At the r2SCAN level, TiRh4Zn2Si [P4/mmm, No. 123] shows a plasma frequency of 3.90 eV, a root-mean-square Fermi velocity of 5.89 ×10⁵ m/s, a ρ0λ product of 20.0 ×10⁻¹⁶ Ω m², a min. plasma freq. of 3.64 eV, an ωp,max of 4.37 eV and a ρ0λ along the best axis of 15.4 ×10⁻¹⁶ Ω m².
At the r2SCAN level, Pd2CuAu6 [C2/m, No. 12] shows a plasma frequency of 6.42 eV, a root-mean-square Fermi velocity of 9.61 ×10⁵ m/s, a ρ0λ product of 11.9 ×10⁻¹⁶ Ω m², a min. plasma freq. of 6.06 eV, an ωp,max of 6.86 eV and a ρ0λ along the best axis of 10.6 ×10⁻¹⁶ Ω m².